Computed values

| crystal | symmetry | theory | result |
|---|---|---|---|
| monoclinic K2NbBr2I4 | C2/m, no. 12 | PET-OMAD-S (machine-learned potential) | isotropic shear modulus μ (Hill approximation) 5.41 GPa; polycrystalline Young's modulus (Hill) 14.20 GPa; frequency of the highest optical mode at Γ in the computed cell 224.3 1/cm; Poisson's ratio (Voigt–Reuss–Hill average) 0.312; longitudinal wave speed c_L in a polycrystal 2.129 km s⁻¹; shear sound speed (polycrystalline) 1.112 km s⁻¹ |
| orthorhombic BaBiAgSSe2 | Cmcm, no. 63 | PET-OMAD-S+D3(BJ) (machine-learned potential) | isotropic shear modulus μ (Hill approximation) 26.68 GPa; polycrystalline Young's modulus (Hill) 69.05 GPa; frequency of the highest optical mode at Γ in the computed cell 245.9 1/cm; Poisson's ratio (Voigt–Reuss–Hill average) 0.294; longitudinal wave speed c_L in a polycrystal 3.545 km s⁻¹; shear sound speed (polycrystalline) 1.915 km s⁻¹ |
| monoclinic CaAuMgZnGa | C2, no. 5 | PET-MAD-S 1.6 (machine-learned potential) | isotropic shear modulus μ (Hill approximation) 18.83 GPa; polycrystalline Young's modulus (Hill) 51.34 GPa; mixing enthalpy with respect to I4mm CaAuZn2Ga and I4mm CaAuMg2Ga -5.817 meV per atom; Poisson's ratio (Voigt–Reuss–Hill average) 0.363; longitudinal wave speed c_L in a polycrystal 3.715 km s⁻¹; shear sound speed (polycrystalline) 1.720 km s⁻¹ |
| rhombohedral ZnIn4P4S | R3m, no. 160 | PET-OMAD-S (machine-learned potential) | isotropic shear modulus μ (Hill approximation) 30.47 GPa; polycrystalline Young's modulus (Hill) 78.94 GPa; second-order elastic constant C11 111.7 GPa; second-order elastic constant C12 43.29 GPa; second-order elastic constant C13 36.86 GPa; second-order elastic constant C33 120.9 GPa |
| orthorhombic ZrNiPt7 | Fmm2, no. 42 | SevenNet-0 (machine-learned potential) | isotropic shear modulus μ (Hill approximation) 41.14 GPa; polycrystalline Young's modulus (Hill) 116.1 GPa; frequency of the highest optical mode at Γ in the computed cell 173.4 1/cm; mixing enthalpy with respect to I4/mmm ZrPt8 and I4/mmm ZrNi8 -13.66 meV per atom; Poisson's ratio (Voigt–Reuss–Hill average) 0.411; longitudinal wave speed c_L in a polycrystal 3.917 km s⁻¹ |
| LiCu2TaSeS3 | Cm | GGA-PBEsol | isotropic shear modulus μ (Hill approximation) 14.20 GPa; polycrystalline Young's modulus (Hill) 35.94 GPa; frequency of the highest optical mode at Γ in the computed cell 428.0 1/cm; mixing enthalpy with respect to P-42m LiCu2TaSe4 and P-42m LiCu2TaS4 -2.517 meV per atom; Poisson's ratio (Voigt–Reuss–Hill average) 0.265; longitudinal wave speed c_L in a polycrystal 3.147 km s⁻¹ |
| CaSc2Zn9 | C2/m | MACE-MPA-0 (machine-learned potential) | isotropic shear modulus μ (Hill approximation) 37.99 GPa; polycrystalline Young's modulus (Hill) 96.42 GPa; second-order elastic constant C11 113.7 GPa; second-order elastic constant C12 41.76 GPa; second-order elastic constant C13 46.04 GPa; second-order elastic constant C33 133.4 GPa |
| tetragonal TiV | P4/nmm, no. 129 | MEAM (force field) | isotropic shear modulus μ (Hill approximation) 121.2 GPa; polycrystalline Young's modulus (Hill) 279.9 GPa; second-order elastic constant C11 309.1 GPa; second-order elastic constant C12 67.17 GPa; second-order elastic constant C13 24.28 GPa; second-order elastic constant C33 365.6 GPa |